Calculated properties

Task: estimate the r2SCAN result for tetragonal (P42/nmc) Hf0.5Zr0.5O2 with Y on 6.25% of the cation sites, Gd on 6.25% of the cation sites and compensating vacancies on 3.12% of the O sites (stress-free, one quasi-random Hf14Zr14Y2Gd2O62 cell) (remark: the same calculation in r2SCAN+rVV10 missed its lab check; the tetragonal cell is distorted, and is tetragonal only on average; nearer to cubic than to tetragonal).
Answer: mean static permittivity (at fixed strain) 31.5, lowest principal static permittivity (at fixed strain) 26.4, middle principal static permittivity (at fixed strain) 31.6 and highest principal static permittivity (at fixed strain) 36.5

Task: estimate the r2SCAN+rVV10 result for polar o-HfO<sub>2</sub> co-doped on the cation sublattice with Y (6.25%) and Nb (6.25%) (stress-free, one quasi-random Hf28Y2Nb2O64 cell).
Answer: mean static permittivity (at fixed strain) 22.2, static permittivity along the long axis a (at fixed strain) 19.7, static permittivity along b (at fixed strain) 24.2 and static permittivity along the polar axis c (at fixed strain) 22.6

Task: estimate the HSE06 result for monoclinic (P21/c) HfO2 with La on 3.12% of the cation sites and Nb on 3.12% of the cation sites (stress-free, one quasi-random Hf30LaNbO64 cell).
Answer: mean static permittivity (at fixed strain) 17.9, lowest principal static permittivity (at fixed strain) 14.9, middle principal static permittivity (at fixed strain) 18.5 and highest principal static permittivity (at fixed strain) 20.5

Task: estimate the LDA result for Hf<sub>0.5</sub>Zr<sub>0.5</sub>O<sub>2</sub> in the tetragonal P42/nmc structure with Sr replacing 6.25% of the cations, charge-balanced by vacancies on 3.12% of the O sites (clamped to the polar phase's (111) plane at 0% biaxial strain, in its own lowest orientation, one quasi-random Hf15Zr15Sr2O62 cell) (remark: the same calculation in r2SCAN+rVV10 missed its lab check; the tetragonal cell is distorted, and is tetragonal only on average).
Answer: mean static permittivity (at fixed strain) 34.7, static permittivity normal to the film (at fixed strain, with its fourfold axis at about 55° to the film's normal) 34.9, lowest principal static permittivity (at fixed strain) 24.9, middle principal static permittivity (at fixed strain) 33.3 and highest principal static permittivity (at fixed strain) 46.1

Q: What does LDA give for (La, Al) co-substituted perovskite SrTiO<sub>3</sub> (1 La on Sr sites and 1 Al on Ti sites per 4 formula units) (lowest arrangement found, (110) film at -2% biaxial strain, space group Pm, pseudocubic axes a ≤ b, single domain at 0 K and fixed strain) (remark: the same calculation in r2SCAN+rVV10 missed its lab check; for one orientation of the dopants; the cell is polar, so this may be a frozen ferroelectric's response; omits the quantum motion that keeps real SrTiO3 non-polar)?
A: The mean static permittivity is 59.3, the static permittivity normal to the film is 61.4, the static permittivity along a is 69.3, the static permittivity along b is 69.3 and the static permittivity along c is 39.4.

Q: What does HSE06 give for N-substituted m-phase HfO<sub>2</sub> (P21/c) with an anion-site N fraction of 3.12% and a compensating O-vacancy fraction of 1.56% (stress-free, Hf32O61N2 cell)?
A: The mean static permittivity (at fixed strain) is 17.0, the lowest principal static permittivity (at fixed strain) is 14.7, the middle principal static permittivity (at fixed strain) is 17.6 and the highest principal static permittivity (at fixed strain) is 18.6.

Task: estimate the PBEsol result for polar orthorhombic (Pca21) Hf0.5Zr0.5O2 with Y on 12.5% of the cation sites, Ce on 6.25% of the cation sites and compensating vacancies on 3.12% of the O sites (stress-free, one quasi-random Hf13Zr13Y4Ce2O62 cell) (remark: the polar phase is strongly distorted; a more distorted form of the stress-free polar phase is lower).
Answer: mean static permittivity (at fixed strain) 30.7, static permittivity along the long axis a (at fixed strain) 24.7, static permittivity along b (at fixed strain) 29.6 and static permittivity along the polar axis c (at fixed strain) 37.9

Task: estimate the LDA result for 6.25 cat.% Al + 3.12 cat.% Ti co-doped tetragonal HfO<sub>2</sub> (P42/nmc) with compensating O vacancies on 1.56% of O sites (stress-free, one quasi-random Hf29Al2TiO63 cell) (remark: the same calculation in r2SCAN+rVV10 missed its lab check; the tetragonal cell is distorted, and is tetragonal only on average).
Answer: mean static permittivity (at fixed strain) 26.4, lowest principal static permittivity (at fixed strain) 19.8, middle principal static permittivity (at fixed strain) 28.6 and highest principal static permittivity (at fixed strain) 30.8

Q: What does LDA give for P21/c ZrO<sub>2</sub> with 6.25% of the cations replaced by In and 6.25% by Ta (stress-free, one quasi-random Zr28In2Ta2O64 cell)?
A: The mean static permittivity (at fixed strain) is 19.8, the lowest principal static permittivity (at fixed strain) is 16.1, the middle principal static permittivity (at fixed strain) is 20.8 and the highest principal static permittivity (at fixed strain) is 22.6.

Q: What does r2SCAN give for polar orthorhombic (Pca21) Hf0.5Zr0.5O2 with La on 6.25% of the cation sites and Ta on 6.25% of the cation sites ((001) film at -2% biaxial strain, one quasi-random Hf14Zr14La2Ta2O64 cell) (remark: not checked against measurements)?
A: The mean static permittivity (at fixed strain) is 23.9, the static permittivity normal to the film (at fixed strain) is 25.8, the mean optical permittivity is 4.92, the static permittivity along the long axis a (at fixed strain) is 20.6, the static permittivity along b (at fixed strain) is 25.3 and the static permittivity along the polar axis c (at fixed strain) is 25.8.

Q: What does r2SCAN+rVV10 give for polar orthorhombic (space group No. 29) HfO<sub>2</sub> with Al on 6.25% of cation sites, compensating V_O on 1.56% and uncompensated V_O on 1.56% of O sites (stress-free, one quasi-random Hf30Al2O62 cell) (remark: not checked against measurements)?
A: The mean static permittivity (at fixed strain) is 22.4, the mean optical permittivity is 4.82, the static permittivity along the long axis a (at fixed strain) is 19.5, the static permittivity along b (at fixed strain) is 22.8 and the static permittivity along the polar axis c (at fixed strain) is 24.7.

Task: estimate the r2SCAN+rVV10 result for tetragonal (P42/nmc) Hf<sub>0.25</sub>Zr<sub>0.75</sub>O<sub>2</sub> doped with 3.12 at.% Ce (cation basis) (stress-free, one quasi-random Zr24Hf7CeO64 cell) (remark: this method missed its lab check).
Answer: mean static permittivity (at fixed strain) 52.9, lowest principal static permittivity (at fixed strain) 18.6, middle principal static permittivity (at fixed strain) 68.3 and highest principal static permittivity (at fixed strain) 71.8

Task: estimate the r2SCAN result for vacancy-compensated Y-doped ZrO<sub>2</sub> (monoclinic, P21/c) with 12.5% Y on cation sites and 3.12% vacancies on O sites (clamped to the polar phase's (111) plane at +2% biaxial strain, in its own lowest orientation, one quasi-random Zr28Y4O62 cell) (remark: not checked against measurements).
Answer: mean static permittivity (at fixed strain) 20.9, static permittivity normal to the film (at fixed strain, with its long axis at about 55° to the film's normal, its twofold axis at about 55° to the film's normal and the normal within its obtuse angle) 21.3, mean optical permittivity 4.80, lowest principal static permittivity (at fixed strain) 18.0, middle principal static permittivity (at fixed strain) 21.6 and highest principal static permittivity (at fixed strain) 23.1

Q: What does r2SCAN+rVV10 give for vacancy-compensated Ba-doped HfO<sub>2</sub> (monoclinic, P21/c) with 3.12% Ba on cation sites and 1.56% vacancies on O sites (clamped to the polar phase's (111) plane at -2% biaxial strain, in its own lowest orientation, one quasi-random Hf31BaO63 cell) (remark: not checked against measurements; the monoclinic phase is strongly distorted)?
A: The mean static permittivity (at fixed strain) is 23.8, the static permittivity normal to the film (at fixed strain, with its long axis at about 55° to the film's normal, its twofold axis at about 55° to the film's normal and the normal within its acute angle) is 26.7, the mean optical permittivity is 4.56, the lowest principal static permittivity (at fixed strain) is 18.4, the middle principal static permittivity (at fixed strain) is 21.6 and the highest principal static permittivity (at fixed strain) is 31.2.

Task: estimate the LDA result for Be-doped rock-salt MgO (2 Be replacing Mg in 16 formula units) (one quasi-random cell, stress-free, space group Cm, pseudocubic axes a ≤ b ≤ c, single domain at 0 K and fixed strain) (remark: the same calculation in r2SCAN+rVV10 missed its lab check; r2SCAN+rVV10 misses the rise in permittivity seen in real (Be,Mg)O films).
Answer: mean static permittivity 9.85, static permittivity along a 9.60, static permittivity along b 9.60 and static permittivity along c 10.4

Q: What does LDA give for polar o-ZrO<sub>2</sub> with 6.25% of the cations replaced by Ti ((001) film at -3% biaxial strain, one quasi-random Zr30Ti2O64 cell) (remark: not checked against measurements)?
A: The mean static permittivity (at fixed strain) is 24.0, the static permittivity normal to the film (at fixed strain) is 26.1, the mean optical permittivity is 5.66, the static permittivity along the long axis a (at fixed strain) is 20.7, the static permittivity along b (at fixed strain) is 25.3 and the static permittivity along the polar axis c (at fixed strain) is 26.1.

Task: estimate the r2SCAN result for ZrO<sub>2</sub> in the monoclinic P21/c phase, Ta substituting on 3.12% of cation sites and N on 1.56% of anion sites (stress-free, one quasi-random Zr31TaO63N cell).
Answer: mean static permittivity (at fixed strain) 20.4, lowest principal static permittivity (at fixed strain) 16.6, middle principal static permittivity (at fixed strain) 21.6 and highest principal static permittivity (at fixed strain) 23.0

Q: What does HSE06 give for V-doped monoclinic Hf<sub>0.5</sub>Zr<sub>0.5</sub>O<sub>2</sub> (P21/c) with 12.5% of cation sites doped and charge-compensating cation vacancies on 3.12% of cation sites (stress-free, one quasi-random Zr14Hf13V4O64 cell)?
A: The mean static permittivity (at fixed strain) is 20.6, the lowest principal static permittivity (at fixed strain) is 17.1, the middle principal static permittivity (at fixed strain) is 21.4 and the highest principal static permittivity (at fixed strain) is 23.5.

Q: What does r2SCAN+rVV10 give for monoclinic (P21/c) Hf0.5Zr0.5O2 with Ce on 12.5% of the cation sites (clamped to the polar phase's (001) plane at 0% biaxial strain, in its own lowest orientation, one quasi-random Hf14Zr14Ce4O64 cell) (remark: not checked against measurements)?
A: The mean static permittivity (at fixed strain) is 20.3, the static permittivity normal to the film (at fixed strain, with its long axis along the film's normal and its twofold axis in the film's plane) is 17.4, the mean optical permittivity is 5.01, the lowest principal static permittivity (at fixed strain) is 17.1, the middle principal static permittivity (at fixed strain) is 21.4 and the highest principal static permittivity (at fixed strain) is 22.4.

Q: What does LDA give for tetragonal (P42/nmc) Hf<sub>0.5</sub>Zr<sub>0.5</sub>O<sub>2</sub> doped with 6.25 at.% Ti (cation basis) (clamped to the polar phase's (111) plane at -1% biaxial strain, in its own lowest orientation, one quasi-random Hf15Zr15Ti2O64 cell) (remark: the same calculation in r2SCAN+rVV10 missed its lab check; the tetragonal cell is distorted, and is tetragonal only on average)?
A: The mean static permittivity (at fixed strain) is 35.6, the static permittivity normal to the film (at fixed strain, with its fourfold axis at about 55° to the film's normal) is 35.3, the lowest principal static permittivity (at fixed strain) is 19.6, the middle principal static permittivity (at fixed strain) is 40.1 and the highest principal static permittivity (at fixed strain) is 47.2.

Q: What does PBEsol give for P21/c Hf<sub>0.5</sub>Zr<sub>0.5</sub>O<sub>2</sub> (clamped to the polar phase's (011) plane at 0% biaxial strain, in its own lowest orientation, one quasi-random Hf16Zr16O64 cell) (remark: not checked against measurements)?
A: The mean static permittivity (at fixed strain) is 24.7, the static permittivity normal to the film (at fixed strain, with its long axis at about 45° to the film's normal, its twofold axis in the film's plane and the normal within its acute angle) is 20.8, the mean optical permittivity is 5.14, the lowest principal static permittivity (at fixed strain) is 17.6, the middle principal static permittivity (at fixed strain) is 26.2 and the highest principal static permittivity (at fixed strain) is 30.4.

Q: What does LDA give for HfO<sub>2</sub> (polar orthorhombic Pca2₁) doped with Pr on 12.5% of the cation sublattice and charge-balanced by vacancies on 3.12% of O sites (stress-free, one quasi-random Hf28Pr4O62 cell) (remark: the polar phase is strongly distorted)?
A: The mean static permittivity (at fixed strain) is 24.2, the static permittivity along the long axis a (at fixed strain) is 21.2, the static permittivity along b (at fixed strain) is 25.7 and the static permittivity along the polar axis c (at fixed strain) is 25.6.

Q: What does r2SCAN+rVV10 give for t-phase ZrO<sub>2</sub> (space group P42/nmc) with 3.12 cation% Ba and 6.25 cation% Ta (stress-free, one quasi-random Zr29Ta2BaO64 cell) (remark: this method missed its lab check)?
A: The mean static permittivity (at fixed strain) is 48.8, the lowest principal static permittivity (at fixed strain) is 21.5, the middle principal static permittivity (at fixed strain) is 56.8 and the highest principal static permittivity (at fixed strain) is 68.2.

Task: estimate the LDA result for polar o-ZrO<sub>2</sub> co-doped on the cation sublattice with Mg (3.12%) and Ta (6.25%) (stress-free, one quasi-random Zr29Ta2MgO64 cell).
Answer: mean static permittivity (at fixed strain) 24.8, static permittivity along the long axis a (at fixed strain) 21.5, static permittivity along b (at fixed strain) 27.1 and static permittivity along the polar axis c (at fixed strain) 25.7